Calculated properties

At the DFT-r2SCAN level, LaSr3O4 (P4/mmm) shows a reflectance contrast between polarisations at 633 nm of 22 points, an average interband ε2 from 800 to 2500 nm of 3.3, a volume-normalized absorption cross-section of a small spherical particle in water, averaged over λ = 700–1350 nm of 36.0 μm² per μm³ and a volume-normalized absorption cross-section of a small spherical particle in water, averaged over λ = 400–700 nm of 8.8 μm² per μm³.
According to Boltzmann equation in PET-MAD, on a structure that the potential relaxed and DFT didn't, PtYSb (F-43m) (temperature: 300) has an average phonon thermal conductivity at 300 K from Boltzmann transport with an ML potential of 3.66 W/(m·K), a κL along the highest-κL direction (BTE, MLIP, 300 K) of 3.66 W/(m·K), a phonon thermal conductivity κph in the direction where it is lowest, from the Boltzmann equation with an ML potential at 300 K of 3.66 W/(m·K), a ratio of maximum to minimum directional lattice thermal conductivity at 300 K from the Boltzmann transport equation with a machine learning interatomic potential of 1.00, an isotopically pure mean κL at 300 K (MLIP, BTE) of 3.67 W/(m·K) and an average fractional linewidth Γ/ω at T = 300 K from the phonon BTE with an ML potential of 1.75 %.
At the r2SCAN+rVV10 level, SnCdRbCsTe4 (Fdd2) shows an average volume per atom of 41 Å^3/atom.
At the DFT-r2SCAN level, the (11-20) surface of GeBrCl (P3m1) (remark: perhaps lowered by a distortion) shows a surface formation energy of 0.0 J/m2.